Computed values

| Formula | Symmetry | Case | Theory | Remark | Result |
|---|---|---|---|---|---|
| Zn6Se5Te | P31m | neutral vacant Zn site (site 2 of 3), 36 atoms per supercell, pure elements as reference | DFT (LDA) | doubtful: it includes the strain energy of another functional's geometry | energy of formation 3.2 eV |
| ZrMoTe4 | Cm | sheet, 2 layers | DFT (r2SCAN) | - | WF 5.3 eV |